Calculated properties

amorphous In-Zn oxide (In:Zn = 5:1), In atom (bonded to 5 O; 2.51 Å from the defect) at interstitial H (charge +1; as a hydroxyl; nearest metals In at 2.4 Å, In at 2.5 Å, In at 2.6 Å, In at 2.8 Å and In at 3.3 Å) by HSE06 on r2SCAN geometries (remark: such values missed their lab check, which had only other elements; a learned potential made the glass) -> indium-115 quadrupolar coupling C_Q 144 MHz
amorphous In₂O₃, In atom (bonded to 6 O; 3.25 Å from the defect) at interstitial H (charge +1; as a hydroxyl; nearest metals In at 2.6 Å, In at 2.6 Å, In at 2.9 Å, In at 3.0 Å and In at 3.2 Å) by HSE06 on r2SCAN geometries (remark: such values missed their lab check, which had only other elements; a learned potential made the glass) -> indium-115 quadrupolar coupling C_Q 270 MHz
a-InGaZnO (In:Ga:Zn = 5:1:6), In atom (bonded to 5 O; 2.78 Å from the defect) at interstitial H (charge +1; as a hydroxyl; nearest metals Zn at 2.2 Å, Zn at 2.3 Å, Zn at 2.4 Å, In at 2.8 Å and In at 2.9 Å) by DFT (r2SCAN) (remark: such values missed their lab check, which had only other elements; a learned potential made the glass) -> indium-115 quadrupolar coupling C_Q 319 MHz, asymmetry parameter η of the electric field gradient tensor 0.49
amorphous In-Ga oxide (In:Ga = 3:1), In atom (bonded to 7 O; to 5 O without the defect; 3.86 Å from the defect) at interstitial H (charge -1; as H on metal; nearest metals In at 1.8 Å, In at 2.0 Å, Ga at 3.3 Å, Ga at 3.4 Å and Ga at 3.5 Å) by DFT (r2SCAN) (remark: such values missed their lab check, which had only other elements; a learned potential made the glass; usually not the lowest form at this charge; includes a lasting rearrangement of the glass) -> indium-115 quadrupolar coupling C_Q 272 MHz, asymmetry parameter η of the electric field gradient tensor 0.57
non-crystalline In-Zn oxide of metal composition In:Zn = 2:1, In atom (bonded to 6 O at 2.11 to 2.28 Å), defect-free quenched configuration #2 by r2SCAN with semicore states (remark: such values missed their lab check, which had only other elements; a learned potential made the glass) -> indium-115 quadrupolar coupling C_Q 73 MHz
non-crystalline In-Ga oxide of metal composition In:Ga = 1:1, In atom (bonded to 6 O at 2.10 to 2.36 Å), defect-free quenched configuration #4 by LAK on r2SCAN geometries (remark: such values missed their lab check, which had only other elements; a learned potential made the glass) -> indium-115 quadrupolar coupling C_Q -178 MHz
a-InGaZnO (In:Ga:Zn = 2:1:2), In atom (with a share of the trapped electrons; neighbours O at 2.09, 2.15, 2.26 and 2.35 Å; nearest metal In at 2.81 Å; 2.55 Å from the defect) at interstitial H (charge -1; as a hydroxyl; nearest metals Zn at 2.3 Å, Zn at 2.4 Å, In at 2.5 Å, In at 2.7 Å and In at 3.3 Å) by HSE06 on r2SCAN geometries (remark: such values missed their lab check, which had only other elements; a learned potential made the glass; metals trap two of the electrons, and in HSE06 such forms are almost never as stable as charge +1; includes a lasting rearrangement of the glass; the sign means little, as η is near 1) -> indium-115 quadrupolar coupling C_Q 229 MHz, asymmetry parameter η of the electric field gradient tensor 0.88
a-InGaZnO (In:Ga:Zn = 3:1:1), In atom (bonded to 5 O; 2.69 Å from the defect) at interstitial H (charge -1; as H on metal; nearest metals In at 1.9 Å, In at 2.0 Å, In at 2.7 Å, Zn at 2.9 Å and In at 3.2 Å) by LAK on r2SCAN geometries (remark: such values missed their lab check, which had only other elements; a learned potential made the glass; usually not the lowest form at this charge; includes a lasting rearrangement of the glass) -> indium-115 quadrupolar coupling C_Q 213 MHz
amorphous InGaZnO₄ quenched at 270 K/ps, In atom (bonded to 6 O; 3.39 Å from the defect) at interstitial H (charge -1; as a hydroxyl; nearest metals Zn at 2.6 Å, In at 2.6 Å, In at 2.7 Å, Ga at 3.0 Å and In at 3.4 Å) by LAK on r2SCAN geometries (remark: such values missed their lab check, which had only other elements; a learned potential made the glass; metals trap two of the electrons, and in HSE06 such forms are almost never as stable as charge +1) -> indium-115 quadrupolar coupling C_Q -91 MHz
a-InGaZnO (In:Ga:Zn = 10:1:1), In atom (bonded to 5 O at 2.00 to 2.27 Å), defect-free quenched configuration #2 by r2SCAN with semicore states (remark: such values missed their lab check, which had only other elements; a learned potential made the glass; the sign means little, as η is near 1) -> indium-115 quadrupolar coupling C_Q -173 MHz
non-crystalline In-Zn oxide of metal composition In:Zn = 1:1, In atom (bonded to 6 O at 2.12 to 2.34 Å) (the lower in coupling of 2 such), defect-free quenched configuration #4 by HSE06 on r2SCAN geometries (remark: such values missed their lab check, which had only other elements; a learned potential made the glass) -> indium-115 quadrupolar coupling C_Q 180 MHz
a-InGaZnO (In:Ga:Zn = 3:1:2), In atom (bonded to 6 O; to 5 O without the defect; 3.77 Å from the defect) at interstitial H (charge +1; as a hydroxyl; nearest metals In at 2.6 Å, In at 2.7 Å, Ga at 2.9 Å, In at 3.0 Å and Ga at 3.1 Å) by LAK on r2SCAN geometries (remark: such values missed their lab check, which had only other elements; a learned potential made the glass) -> indium-115 quadrupolar coupling C_Q -415 MHz
amorphous In-Ga-Zn oxide (In:Ga:Zn = 1:3:2), In atom (bonded to 4 O; to 5 O without the defect; 3.60 Å from the defect) at an O vacancy holding two H (charge +2; as one H on metal and a hydroxyl; the missing O was bonded to 2 Ga and 1 Zn; nearest metals Ga at 1.7 Å, Zn at 1.9 Å, Ga at 2.5 Å, Ga at 3.1 Å and In at 3.5 Å) by LAK on r2SCAN geometries (remark: such values missed their lab check, which had only other elements; a learned potential made the glass) -> indium-115 quadrupolar coupling C_Q 316 MHz
a-InGaZnO (In:Ga:Zn = 1:1:2), In atom (with a share of the trapped electrons; neighbours O at 2.10, 2.20 and 2.21 Å; nearest metal In at 2.86 Å; 1.7 Å from the defect) at an O vacancy holding one H (charge -1; as H on metal; the missing O was bonded to 1 In, 1 Ga and 2 Zn; nearest metals In at 1.7 Å, In at 2.1 Å, Zn at 2.2 Å, Ga at 2.7 Å and Zn at 3.2 Å) by HSE06 on r2SCAN geometries (remark: such values missed their lab check, which had only other elements; a learned potential made the glass; metals trap two of the electrons, and in HSE06 such forms are almost never as stable as charge +1; includes a lasting rearrangement of the glass) -> indium-115 quadrupolar coupling C_Q -268 MHz, asymmetry parameter η of the electric field gradient tensor 0.42
a-InGaZnO (In:Ga:Zn = 2:1:3), In atom (bonded to 5 O at 2.03 to 2.36 Å), defect-free quenched configuration #2 by HSE06 on r2SCAN geometries (remark: such values missed their lab check, which had only other elements; a learned potential made the glass) -> indium-115 quadrupolar coupling C_Q -213 MHz
a-InGaZnO (In:Ga:Zn = 4:2:3), In atom (bonded to 6 O; 3.73 Å from the defect) at an O vacancy holding two H (charge +2; as one H on metal and a hydroxyl; the missing O was bonded to 2 In and 2 Ga; nearest metals Ga at 1.8 Å, Ga at 2.2 Å, In at 2.4 Å, In at 2.5 Å and Zn at 3.5 Å) by LAK on r2SCAN geometries (remark: such values missed their lab check, which had only other elements; a learned potential made the glass) -> indium-115 quadrupolar coupling C_Q -110 MHz
a-InGaZnO (In:Ga:Zn = 2:2:1), In atom (bonded to 6 O; to 5 O without the defect; 3.06 Å from the defect) at interstitial H (charge +1; as a hydroxyl; nearest metals Ga at 2.3 Å, Zn at 2.6 Å, Ga at 2.9 Å, In at 3.1 Å and Ga at 3.2 Å) by LAK on r2SCAN geometries (remark: such values missed their lab check, which had only other elements; a learned potential made the glass; includes a lasting rearrangement of the glass) -> indium-115 quadrupolar coupling C_Q 304 MHz
a-InGaZnO (In:Ga:Zn = 2:3:1), In atom (bonded to 5 O; to 6 O without the defect; 2.67 Å from the defect) at an O vacancy (charge +2; the missing O was bonded to 1 In, 2 Ga and 1 Zn; nearest metals Ga at 1.9 Å, Ga at 2.2 Å, Zn at 2.3 Å, In at 2.7 Å and Ga at 3.0 Å) by LAK on r2SCAN geometries (remark: such values missed their lab check, which had only other elements; a learned potential made the glass) -> indium-115 quadrupolar coupling C_Q -140 MHz
a-InGaZnO (In:Ga:Zn = 1:2:1), In atom (neighbours O at 2.13, 2.14, 2.18, 2.21, 2.21 and 2.46 Å; nearest metal Zn at 3.22 Å; 2.63 Å from the defect) at interstitial H (charge +1; as a hydroxyl; nearest metals Zn at 2.4 Å, In at 2.6 Å, In at 2.6 Å, Ga at 2.9 Å and Ga at 3.0 Å) by LAK on r2SCAN geometries (remark: such values missed their lab check, which had only other elements; a learned potential made the glass) -> indium-115 quadrupolar coupling C_Q 147 MHz, asymmetry parameter η of the electric field gradient tensor 0.41
a-InGaZnO (In:Ga:Zn = 4:1:1), In atom (bonded to 5 O and 1 H; to 6 O without the defect; 2.07 Å from the defect) at an O vacancy holding one H (charge -1; as H on metal; the missing O was bonded to 3 In and 1 Zn; nearest metals Zn at 1.6 Å, In at 2.1 Å, In at 2.2 Å, In at 3.6 Å and In at 3.7 Å) by DFT (r2SCAN) (remark: such values missed their lab check, which had only other elements; a learned potential made the glass; it may ionize in a larger cell; metals trap two of the electrons, and in HSE06 such forms are almost never as stable as charge +1; includes a lasting rearrangement of the glass) -> indium-115 quadrupolar coupling C_Q -135 MHz, asymmetry parameter η of the electric field gradient tensor 0.78
a-InGaZnO (In:Ga:Zn = 3:2:1), In atom (with a share of the trapped electrons; neighbours O at 2.16, 2.18, 2.20, 2.22 and 2.33 Å; nearest metal Zn at 3.13 Å; 1.8 Å from the defect) at an O vacancy (charge 0; the missing O was bonded to 2 In and 1 Ga; nearest metals In at 1.7 Å, In at 1.8 Å, Ga at 2.4 Å, In at 3.0 Å and Ga at 3.4 Å) by DFT (r2SCAN) (remark: such values missed their lab check, which had only other elements; a learned potential made the glass) -> indium-115 quadrupolar coupling C_Q -152 MHz, asymmetry parameter η of the electric field gradient tensor 0.79
a-InGaZnO (In:Ga:Zn = 1:4:1), In atom (bonded to 5 O at 2.06 to 2.25 Å), defect-free quenched configuration #2 by DFT (r2SCAN) (remark: such values missed their lab check, which had only other elements; a learned potential made the glass) -> indium-115 quadrupolar coupling C_Q -224 MHz, asymmetry parameter η of the electric field gradient tensor 0.87
non-crystalline In-Zn oxide of metal composition In:Zn = 1:3, In atom (bonded to 6 O; 2.58 Å from the defect) at interstitial H (charge -1; as a hydroxyl; nearest metals Zn at 2.4 Å, In at 2.5 Å, Zn at 2.6 Å, In at 2.6 Å and Zn at 2.8 Å) by DFT (r2SCAN) (remark: such values missed their lab check, which had only other elements; a learned potential made the glass; metals trap two of the electrons, and in HSE06 such forms are almost never as stable as charge +1; includes a lasting rearrangement of the glass) -> indium-115 quadrupolar coupling C_Q 204 MHz, asymmetry parameter η of the electric field gradient tensor 0.09
non-crystalline In-Ga oxide of metal composition In:Ga = 2:1, In atom (bonded to 6 O at 2.10 to 2.43 Å) (the lower in coupling of 2 such), defect-free quenched configuration #1 by r2SCAN with semicore states (remark: such values missed their lab check, which had only other elements; a learned potential made the glass) -> indium-115 quadrupolar coupling C_Q -282 MHz